Task: estimate the RPBE//rev-vdW-DF2 result for the reaction HBr* → Br* + H* on Mo(110) (remark: the saddle is mainly another motion than the bond's breaking; the top lies below the separated reactants or products).
Answer: Ea from the adsorbed reactant -0.02 eV and saddle-point energy with respect to the gaseous reactant 0.03 eV

Task: estimate the DFT-PBEsol result for N migration by the interstitial mechanism in InGaZnO4 (P2/m) (with its cations ordered, path: the lowest for long-range travel along one line, charge +3) (remark: not checked against measurements).
Answer: activation energy for migration 0.89 eV

Q: What does PBEsol on r²SCAN geometries give for substitutional niobium on an tungsten site in a-W2N (average over sites) (remark: not checked against measurements; a learned potential made the glass; sites were chosen for an easy hop of the host's atom)?
A: The binding energy of the solute–V_W pair at neighbouring sites (positive = bound) is 0.14 eV.

Q: What does DD-PBE0 on r²SCAN geometries give for an interstitial Na in p-OSG (SiCOH), CH3/Si = 2/3 (energetically preferred site of each cell, arithmetic mean over cells) (remark: not checked against measurements; the glass is a bond-switching model)?
A: The charge-state transition level (1+/0) referenced to the VBM is 8.13 eV.

Q: What does RPBE//r²SCAN+rVV10 give for the reaction HCl(g) → Cl(surface) + 1/2 H2(g) on initially bare Ag(111), after adsorbing 1.2 Cl per nm² (0.86 nm² cell) (remark: r2SCAN+rVV10 missed its lab check)?
A: The ΔEr averaged over coverage from 0 to this value is -0.28 eV.

Q: What does HSE06-D3(BJ)//r²SCAN+rVV10 give for the reaction C4H12NOSi* + H* → C4H13NOSi at a full inhibitor layer of bis(dimethylamino)dimethylsilane (bound by SiMe2(NMe2)2 + H* → SiC4H12N* + C2H7N; 1.8 per nm²) on amorphous Al2O3 with 7.2 OH per 100 Å² of surface (A = 1.11 nm² per cell) (remark: r2SCAN+rVV10 missed its lab check on layers' densities and losses; one patch of a glass that a learned potential made; the slab has a lower form)?
A: The activation barrier is 0.48 eV, the energy change of reaction, with the products still adsorbed is 0.41 eV, the reaction energy after desorption of the gaseous product is 1.86 eV and the gaseous product desorption energy is 1.45 eV.

Task: estimate the optB88-vdW on rev-vdW-DF2 geometries result for an ordered monolayer of the silanetriol C11H24O3Si (O-H* + R-Si(OH)3 → O-Si(OH)2R* + H2O, R = undec-10-enyl) on OH-terminated α-quartz SiO2(0001) with 9.7 geminal OH groups per nm² (4.87 molecules per square nanometre, with 1 in the computational cell) (remark: not checked against measurements; the silanes aren't cross-linked; includes a rearrangement of the surface).
Answer: energy change per molecule on reaction of the gas with the uncoated surface (negative if energy is released) -1.71 eV

Task: estimate the DD-PBE0 result for nitrogen substituting for oxygen in amorphous indium gallium oxide with In:Ga = 1:5 (O site with initial bond lengths O–Ga 1.91, 2.06, 2.07 Å and O–In 2.33 Å, Fermi level at the CBM, chemical potentials from ½N2 and ½O2) (remark: a learned potential made the glass; not checked against measurements, and a related check on crystals missed; a single hole may be bound too weakly; one site in one model).
Answer: ΔEf (charge 0) 4.97 eV

Q: What does r²SCAN+rVV10 give for Be-doped polar orthorhombic HfO2 (Pca2₁) with Be on 3.12% of cation sites and charge-compensating vacancies on 1.56% of O sites (one Hf31BeO63 quasi-random supercell as a single-domain (001) film, equibiaxial strain of +2%, Voigt axes set with 1 on the long axis and 3 on the polarization vector counted from the fluorite structure) (remark: not checked against measurements)?
A: The d33,f along the film normal is -7.04 pm/V.

Q: What does DFT-r2SCAN give for crystalline silicon (Fd-3m) with 3.9×10²⁰ cm⁻³ of antimony impurities occupying 0.781% of the lattice sites (non-SOC calculation, ordered array of neutral impurities, host at its undoped r2SCAN lattice constants) (remark: not checked against measurements)?
A: The band velocity at the Fermi surface normalized to the undoped band's (corrected for the dopant array's band folding) is 1, the Bloch spectral weight of the unfolded band at the Fermi level EF is 97 %, the Sb band character at EF is 3.2 % and the contribution of the replaced host atom to the band at the Fermi surface before doping is 0.8 %.

Task: estimate the rev-vdW-DF2 result for the band of the symmetric C-H stretch of CH3 bonded to Si (3 modes per cell) at the reacting site after the step O-H* + SiMe3(NMe2) → O-SiMe3* + HNMe2 on hydroxylated cubic bixbyite In2O3(111) at a bridging OH coverage of 3.4 per nm² (in-plane cell area of 1.8 nm²) (remark: such values missed their lab check in r2SCAN+rVV10; the product may have lower forms).
Answer: intensity-weighted average harmonic wavenumber 2914 cm-1

Q: What does DFT-HSE06 give for germanium-doped tetragonal ZrO2 (P42/nmc) with 6.25% of cation sites taken by Ge and 1.56% of O sites empty without charge compensation (0 GPa, Zr30Ge2O63 quasirandom supercell, single configuration) (remark: not checked against measurements)?
A: The shortest axis of the pseudocubic unit cell is 5.073 Å, the intermediate pseudo-cubic cell parameter is 5.074 Å and the length of the longest pseudocubic cell edge is 5.205 Å.

Task: estimate the r²SCAN-D4//ωB97X-D3(BJ) result for the gas-phase dissociative electron attachment e⁻ + SnH2(iPr) → SnH2 + iPr⁻ (remark: not checked against measurements).
Answer: thermochemical threshold Eth(0 K) 1.76 eV

Task: estimate the DFT-r2SCAN result for hcp Ru (11-22)[1-100] symmetric tilt grain boundary containing C (one solute per 0.95 nm² of boundary area) (remark: only its sign was checked against measurements; the host has moments that may be an artifact).
Answer: Rice-Wang change in cleavage work per impurity atom (negative when embrittling), impurity at its minimum-energy site on either cleaved surface -0.90 eV and ΔW_sep (solute at its lowest-energy fracture-surface site) -0.15 J m-2

Task: estimate the DFT-r2SCAN result for hydrogen interstitial at the As-core 90-degree Shockley partial in cubic gallium(III) arsenide (GaAs) (F-43m) (Burgers vector 1/6⟨112⟩, line along ⟨110⟩, glide plane (111), core structure: glide set, with the double-period reconstruction, one defect per 16.0 Å of line).
Answer: distance between hydrogen and its closest atom in the bulk, charge +1 1.54 Å and net charge on the hydrogen atom from Löwdin population analysis, for the bulk defect with total charge +1 -0.03 e

Task: estimate the optB88-vdW//r²SCAN+rVV10 result for the reaction RuO4 → RuO3* + O* at a full inhibitor layer of acetic acid (bound by AcOH → C2H3O2* + ½ H2; 6.7 per nm²), less one molecule per cell, on bare Cu(111) (1.48 nm² cell) (remark: not checked against measurements; the inhibitors move aside, over an unknown barrier).
Answer: apparent activation energy relative to the separated reactants -0.53 eV, activation barrier from the adsorbed state 1.22 eV, transition-state energy difference between the inhibited and uninhibited surfaces (inhibited − uninhibited, each at its best site) 1.36 eV and reaction energy before product desorption, relative to the separated reactants -0.58 eV

Task: estimate the rev-vdW-DF2 result for the dissociation of adsorbed SiHCl3 into adsorbed SiHCl2 and adsorbed Cl on the Si-terminated (021) surface of C49-TiSi2 (indexed with a < c < b) (remark: this method missed its lab check; a lower path, on which other bonds change too, may exist; the saddle is mainly another motion than the bond's breaking; further bonds break past the saddle).
Answer: Ea from the adsorbed reactant 0.44 eV and saddle-point energy with respect to the gaseous reactant 0.10 eV

Task: estimate the r²SCAN+rVV10//rev-vdW-DF2 result for the Al(CH3)3F/Rh(111) adsorption system (remark: the same calculation in rev-vdW-DF2 missed its lab check; a bond is so stretched that an adsorbate may be little more than its pieces; a pose with a barely broken bond is lower; some starts fell apart, so it may be short-lived; the slab's lower magnetic state isn't used).
Answer: reaction energy to form it from solid aluminum and gaseous CH4, HF and H2 -0.46 eV

Task: estimate the RPBE//r²SCAN+rVV10 result for the reaction NH3(g) + CH3* → NH2* + CH4(g) (exchange with a surface group; the molecule's H atom bonds to the surface group's C atom, and the rest of the molecule stays on the surface) at a surface Ga atom on otherwise H-terminated GaN(0001) with one Mg atom substituted at the nearest equivalent top-layer site not bonded to the reaction site (H on 3 of every 4 surface atoms, including a neighbouring Ga, 1.05 nm² slab cell) (remark: not checked against measurements; other bonds change too; the surface rearranged as it relaxed).
Answer: forward barrier from the beginning of the reaction path 1.43 eV, TS energy vs. separated reactants 0.49 eV and energy barrier of the reverse surface reaction, from adsorbed products 0.70 eV

Q: What does transition-state theory on r²SCAN+rVV10 give for H/W(110) (single adatom) (remark: this method missed its lab check on barriers)?
A: The hopping rate per path in the easiest direction at 25 °C is 2.6e+11 s⁻¹ and the hopping rate per path in the easiest direction at 100 °C is 5.8e+11 s⁻¹.

Q: What does rev-vdW-DF2//r²SCAN+rVV10 give for ZrCp(NMe2)3 adsorbed on Si(111), with one H on each top Si atom (coverage 0.87 per nm², intact) (remark: not checked against measurements)?
A: The Ead (negative values indicate attraction to the surface) is -0.58 eV.

Task: estimate the PBE0-D3(BJ) result for gaseous AlF(OH)2.
Answer: Al-F bond distance, center to ligand 1.642 Å, Al-O bond distance, center to ligand 1.682 Å, IAO atomic charge at the Al centre 1.62 e and Bader charge of the central Al atom 2.54 e

Q: What does DFT-r2SCAN give for GaN:Gd (8.33 cat%), layered hexagonal structure with the layers fixed flat (pinned to the wurtzite polymorph's (0001) surface mesh, biaxial in-plane strain of -2%, cation disorder from a single Ga44Gd4N48 SQS) (remark: not checked against measurements)?
A: The energy above the wurtzite film is 570.5 meV per formula unit.

Task: estimate the DFT-r2SCAN result for AlN (wurtzite), In content 16.7% and Y content 16.7% of cation sites (0 GPa, Al32In8Y8N48 quasirandom supercell, single configuration, one polar domain) (remark: not checked against measurements).
Answer: elastic constant C11 285 GPa, elastic constant C12 129 GPa, elastic constant C13 111 GPa, elastic constant C33 275 GPa and elastic constant C44 82 GPa

Task: estimate the rev-vdW-DF2 result for the Ti5Si3(0001) slab with one W atom substituted at the Ti site 3.8 Å below its Si/Ti-terminated surface (remark: not fully relaxed).
Answer: height h of W above the top atoms of the bare surface -3.83 Å, displacement Δr of W from its nominal lattice site 0.02 Å, distance between W and the closest Ti atom 2.56 Å, distance between W and the closest Si atom 2.60 Å, Bader charge on W -0.21 e and maximum host-atom displacement 0.04 Å

Task: estimate the r²SCAN with HSE06 band edges result for W on Si's site in Si2ON2 (Cmc21).
Answer: E_ZPL (electron capture, initial charge +1) 3.51 eV, lattice reorganization energy λ (e⁻ capture, initial q = +1) 0.90 eV, average vibrational quantum for electron capture by a centre of charge +1 108 meV, HR factor S, lower limit (e⁻ capture, charge state +1) 8.3, classical barrier for nonradiative electron capture in the +1 charge state 1.88 eV and PL band width W(300 K) for electron capture by the +1 state 0.75 eV

Q: What does r²SCAN+rVV10 give for a C atom (bonded to H and 2 C, and to Ru of the surface) of intact adsorbed Ru(EtCp)2 on pristine RuAl(110) (areal coverage of 1.00 per square nanometer) (remark: partly dissociated, with a bond stretched by over 18%; at best metastable, as a reacted form is lower)?
A: The C-H bond distance is 1.10 Å, the smallest bond length d(C–C) is 1.43 Å, the upper end of the C–C bond-length range is 1.46 Å, the bond length between adsorbate C and surface Ru is 2.14 Å and the z coordinate relative to the highest non-hydrogen atom of the slab without adsorbate is 2.0 Å.

Task: estimate the DFT-PBEsol result for interstitial N in a stack of amorphous HfO2 between Pt(111) electrodes (0.9 Å from the electrode's outer plane at interface 1, 9.9×10¹³ per cm²) (remark: one site in one model).
Answer: change in the electrode's Bader electron count caused by the defect -0.85 and net Bader charge of the N atom -0.88 e

Task: estimate the r²SCAN ΔSCF on r²SCAN+rVV10 geometries result for a Br atom (bonded to Hf of the surface) of reacted HBr (split into Br (on Hf) and H (on O)) on pristine monoclinic HfO2(-111) (areal coverage of 0.76 per square nanometer) (remark: its lab check passed, but had no case like this; other products may be lower).
Answer: Br 3d5/2 core ionization energy (relative to the vacuum level of the surface with no adsorbate, calibrated using one experimental peak) 73.71 eV

Task: estimate the HSE06 ΔSCF result for a Si atom (bonded to 4 O at 1.60 to 1.68 Å; 0.4 Å into the amorphous SiO2 from the interface) in a stack of amorphous SiO2 layer on beta-Ga2O3(001) (remark: atoms' shifts narrowly missed their lab check; one small model of the interface; the frozen core made Si's shifts 12% too large in test molecules).
Answer: EB − ⟨EB⟩ for Si 2p (average taken inside the amorphous SiO2) -0.43 eV

Q: What does harmonic transition-state theory on RPBE//rev-vdW-DF2 give for the reaction CH3C* → CH3* + C* on Si-terminated HfSi(210) (axes b < c < a)?
A: The log10(kf/s⁻¹) at 200 °C is -7.3, the log10(kf/s⁻¹) at 300 °C is -3.7 and the log10(kf/s⁻¹) at 400 °C is -1.1.

Task: estimate the DFT-r2SCAN result for Sn substituting for N at a prismatic stacking fault (PSF) on (11-20) in hexagonal aluminium nitride (AlN) (P6_3mc) (R = 1/2[1-101], q = -1) (remark: not checked against measurements).
Answer: ΔE_seg (site adjacent to the fault plane, nearest position, negative = segregation favored) -1.973 eV